* gaseous Pt(CO)2(NCMe), name: (acetonitrile)dicarbonylplatinum: ωB97X-D3(BJ) Hirshfeld charge on the Pt atom 0.22 e, least positive Hirshfeld charge on one carbonyl ligand -0.05 e, most positive Hirshfeld charge on one carbonyl ligand 0.00 e, Hirshfeld charge on the acetonitrile ligand -0.17 e